Computed values

| compound | symmetry | system | theory | remark | result |
|---|---|---|---|---|---|
| Mo2TaTi2V | Pmma | superlattice period 2 + 2 | PBE | - | D(E) averaged from about 0.4 eV below to about 0.4 eV above E_F 0.887 states/eV per atom |
| NbS2Se2W | P-6m2 | superlattice period 4 + 4 | r2SCAN | - | D(E) averaged from about 0.4 eV below to about 0.4 eV above E_F 0.372 states/eV per atom |
| Ta3Ti | Cmmm | - | rSCAN | - | D(E) averaged from about 0.4 eV below to about 0.4 eV above E_F 1.466 states/eV per atom |
| B2FeNi | P21/m | superlattice period 2 + 2 | PBE | doubtful: the average over energy may be far from the value at the Fermi level itself, and can even change the other way | D(E) averaged from about 0.4 eV below to about 0.4 eV above E_F 0.481 states/eV per atom |
| TaNbW2C2N2 | Pmm2 | 3 + 3 superlattice | r2SCAN | - | D(E) averaged from about 0.4 eV below to about 0.4 eV above E_F 0.114 states/eV per atom |
| Ga3PAsSb | P3m1 | - | r²SCAN+D3(BJ) | - | D(E) averaged from about 0.4 eV below to about 0.4 eV above E_F 0.027 states/eV per atom |
| FeRuCo3Ni3 | P-4m2 | 1 + 1 superlattice | PBE | - | D(E) averaged from about 0.4 eV below to about 0.4 eV above E_F 1.192 states/eV per atom; spin polarization near the Fermi level -24.68 %; largest local magnetic moment (spin contribution) 2.742 μB |
| TaWS4 | P-6m2 | - | PBE+D3(BJ) | - | D(E) averaged from about 0.4 eV below to about 0.4 eV above E_F 0.329 states/eV per atom |
| HfLi2Ta | Pmm2 | - | RPBE | - | D(E) averaged from about 0.4 eV below to about 0.4 eV above E_F 0.654 states/eV per atom |
| 1T-titanium disulfide | P-3m1 | - | rev-vdW-DF2 | - | D(E) averaged from about 0.4 eV below to about 0.4 eV above E_F 0.216 states/eV per atom |
| CoNiAsP | P3m1 | 3 + 3 superlattice | PBEsol | - | D(E) averaged from about 0.4 eV below to about 0.4 eV above E_F 0.624 states/eV per atom |
| Ge2PbSi | P3m1 | - | PBEsol | - | D(E) averaged from about 0.4 eV below to about 0.4 eV above E_F 0.164 states/eV per atom |
| face-centered cubic copper | - | - | LDA (VWN) | - | D(E) averaged from about 0.4 eV below to about 0.4 eV above E_F 0.307 states/eV per atom |
| CGePb4Sn2 | P-4m2 | superlattice period 3 + 3 | LDA | - | D(E) averaged from about 0.4 eV below to about 0.4 eV above E_F 0.291 states/eV per atom |
| GeNiPtSi | Pm | - | AM05 | - | D(E) averaged from about 0.4 eV below to about 0.4 eV above E_F 0.278 states/eV per atom |
| AgAuPdSn | Pmn21 | - | rSCAN | - | D(E) averaged from about 0.4 eV below to about 0.4 eV above E_F 0.360 states/eV per atom |
| HfTiSi2 | P21/m | - | PBE | - | D(E) averaged from about 0.4 eV below to about 0.4 eV above E_F 0.363 states/eV per atom |
| PtNiGe2 | Pmc21 | - | LDA (VWN) | - | D(E) averaged from about 0.4 eV below to about 0.4 eV above E_F 0.312 states/eV per atom |
| Pb2CSi | R3m | - | PBE | - | D(E) averaged from about 0.4 eV below to about 0.4 eV above E_F 0.232 states/eV per atom |
| AsGa2N | P3m1 | - | LDA | - | D(E) averaged from about 0.4 eV below to about 0.4 eV above E_F 0.135 states/eV per atom |
| CoHf2P | P21/m | - | PBEsol | - | D(E) averaged from about 0.4 eV below to about 0.4 eV above E_F 0.740 states/eV per atom |
| Pd | Fm-3m | - | RPBE | doubtful | D(E) averaged from about 0.4 eV below to about 0.4 eV above E_F 1.682 states/eV per atom |
| CoCuPtTi | Pmmm | - | PBEsol | - | D(E) averaged from about 0.4 eV below to about 0.4 eV above E_F 0.343 states/eV per atom |
| Al2In2NPSb2 | P3m1 | superlattice period 1 + 1 | r2SCAN | - | D(E) averaged from about 0.4 eV below to about 0.4 eV above E_F 0.126 states/eV per atom |
| Ge2PdPt | P21/c | superlattice period 2 + 2 | PBE | - | D(E) averaged from about 0.4 eV below to about 0.4 eV above E_F 0.293 states/eV per atom |
| Ir4RuTiW2 | Pmm2 | superlattice period 1 + 1 | PBEsol | - | D(E) averaged from about 0.4 eV below to about 0.4 eV above E_F 0.688 states/eV per atom |
| CdB | P63/mmc | - | WC | doubtful | D(E) averaged from about 0.4 eV below to about 0.4 eV above E_F 0.281 states/eV per atom |
| NbTiN2 | P-3m1 | - | PW91 | - | D(E) averaged from about 0.4 eV below to about 0.4 eV above E_F 0.623 states/eV per atom |
| CrMoNi6 | P21/m | 2 + 2 superlattice | PBE | not the ground state | D(E) averaged from about 0.4 eV below to about 0.4 eV above E_F 1.103 states/eV per atom; spin polarization near the Fermi level 22.23 %; largest local magnetic moment (spin contribution) 1.492 μB |
| MnSi2W | Amm2 | - | PW91 | - | D(E) averaged from about 0.4 eV below to about 0.4 eV above E_F 0.694 states/eV per atom |
| ordered Sn0.75Ge0.25 | P-4m2 | - | PBE | - | D(E) averaged from about 0.4 eV below to about 0.4 eV above E_F 0.102 states/eV per atom |
| Y2MnNiO6 | P-6m2 | 1 + 1 superlattice | LDA | doubtful: the k-mesh, or the interpolation on it, may be too coarse | D(E) averaged from about 0.4 eV below to about 0.4 eV above E_F 0.273 states/eV per atom; spin polarization near the Fermi level 18.08 % |